At the r2SCAN level, Lu3CSb [Pm-3m] shows a mass density of 10.43 g/cm³, an energy above the convex hull of competing phases of 63 meV per atom, a cohesive energy (E_coh) of 5.36 eV per atom and a total DOS at the Fermi energy of 0.50 per eV per atom.

At the r2SCAN level, Cs3SrH5 [P4/mmm] shows a mass density of 3.23 g/cm³, an energy above the convex hull of competing phases of 15 meV per atom and a cohesive energy (E_coh) of 2.10 eV per atom.

At the r2SCAN level, LiGaO2 [I41/amd] shows a mass density of 5.21 g/cm³ and a cohesive energy (E_coh) of 4.65 eV per atom. As measured, LiGaO2 (orthorhombic, class 2mm, Pna21) has a density of 4.19 g/cm³.

At the r2SCAN+rVV10 level, ThRh [Pm-3m] shows a mass density of 12.54 g/cm³, an energy above the convex hull of competing phases of 276 meV per atom, a cohesive energy (E_coh) of 6.83 eV per atom and a total DOS at the Fermi energy of 0.80 per eV per atom.

At the r2SCAN+rVV10 level, CsPtGe2Sb [I4mm] shows a mass density of 8.08 g/cm³, a cohesive energy (E_coh) of 3.85 eV per atom and a total DOS at the Fermi energy of 0.381 per eV per atom.

At the r2SCAN+rVV10 level, calcium iodide [P-3m1] shows a mass density of 4.05 g/cm³, an energy above the convex hull of competing phases of -704 meV per atom and a cohesive energy (E_coh) of 3.56 eV per atom. As measured, it has a density of 3.96 g/cm³ (hexagonal) and a cohesive energy of 221.3 kcal/mol.

At the r2SCAN+rVV10 level, Rb3Sb2Cl9 [P-3m1] shows a mass density of 3.17 g/cm³, an energy above the convex hull of competing phases of 12 meV per atom and a cohesive energy (E_coh) of 3.07 eV per atom.

At the r2SCAN level, RbNbB2O6 [Cm] shows a mass density of 3.16 g/cm³, an energy above the convex hull of competing phases of 98 meV per atom and a cohesive energy (E_coh) of 6.27 eV per atom.